MgZrSi<sub>2</sub>O<sub>7</sub> (C2, no. 5); MS2; theoretical widest gap in the density of states around E<sub>F</sub> 4.872 eV; theoretical HOMO-LUMO gap 4.872 eV
gold cobalt oxide AuCoO<sub>2</sub> (R-3m, no. 166), (10-10) slab, 8.3 Å thick film; r2SCAN+rVV10; maximum local spin moment 2.279 Bohr magnetons
VMo2 (P21/m), (001) surface, 14.9 Å film; hybrid DFT (HSE06); electron work function 4.07 eV
Zr<sub>3</sub>Fe<sub>2</sub>Au intermetallic (P4/mmm, no. 123), (101) slab, 5.9 Å thick film; hybrid DFT (HSE06); DOS within ~0.2 eV of E<sub>F</sub> 0.571 states/eV per atom; spin polarization around the Fermi energy -23.87 %